DFT results

## YScPd (space group P31m), Ta substituting for Sc, 1 in 9
DFT (r2SCAN) results
substitution energy E_sub: 1.4 eV

## TiRu3O8 (space group P2/m, no. 10), neutral Ru vacancy (site 1 of 2), 48-atom cell, chemical potentials of the pure elements
SevenNet-0 (machine-learned potential) results
formation energy E_f: 2.5 eV

## MnPt6Ni5(001) surface (space group P2/m, no. 10), 19.4 Å slab
hybrid DFT (HSE06) results
remark: doubtful
work function: 4.7 eV

## ScPt2Zn (space group I4/mmm, no. 139), neutral Sc on the Pt site, periodic cell with 32 atoms
vdW-DF3-opt1 results
density of states within about 0.4 eV of the Fermi energy: 0.383 states/eV per atom

## SrPdAg4 (space group P-6m2, no. 187), neutral interstitial O, 36-atom cell, chemical potentials of the pure elements
SOGGA results
remark: doubtful: it includes the strain energy of another functional's geometry
formation energy E_f: -1.9 eV

## Y2IrPd3Ga4 (space group P-4m2), Pt substituting for Ir, 1 in 4
PET-OMat-S (machine-learned potential) results
substitution energy E_sub: -0.5 eV

## tetragonal zircon BiVO4 (space group I41/amd), Re substituting for V, 1 in 6
mBEEF results
remark: doubtful: it includes the strain energy of another functional's geometry
substitution energy E_sub: 5.3 eV

## h-TiAl2, substitutional Ru impurity at the Ti site, 1-in-12 replacement
DFT (r2SCAN) results
cell parameter a: 3.930 Å
lattice parameter b: 12.08 Å
unit cell dimension c: 3.943 Å
average bond length at the dopant site (12 nearest neighbors): 2.807 Å
per-atom volume change ΔV/V0: -0.753 %